When Co2ErSi2 [I4/mmm] is calculated with DFT-r2SCAN, the unscreened plasma energy of free electrons is 4.11 eV, the least unscreened plasma energy over polarisations is 3.50 eV, the lowest plasmon is 17.72 eV, the plasmonic quality −ε1/ε2 at 633 nm is 0.22, the sunlight absorbed by an opaque piece is 45 % and the daylight through a 10 nm film is 38 %.
When Ti3NiIr2In2Al [Amm2] is calculated with DFT-r2SCAN, the unscreened plasma energy of free electrons is 1.35 eV, the least unscreened plasma energy over polarisations is 0.79 eV, the lowest plasmon is 13.90 eV, the sunlight absorbed by an opaque piece is 42 %, the daylight through a 10 nm film is 19 % and the width of hyperbolic range is 0.00 eV.